First-principles data

r2SCAN+rVV10 gives a free-standing (011) film of 8 cation layers cut from polar orthorhombic (Pca21) HfO2 (polar axis c, with 1 HCl taken up on each face per 37 Å² cell) (remark: not checked against measurements; it may have no barrier to the lower form; sensitive to the arrangement of H; only metastable; the k-mesh can miss a band edge) an IP of the P+ surface of 5.90 eV, an ionization energy of the negative polar surface of 8.23 eV, an electron affinity of the positive polar surface of 3.10 eV, an E_vac − E_CBM at the negative polar face of 5.42 eV and a calculated band gap (counting any surface states) of 2.8 eV.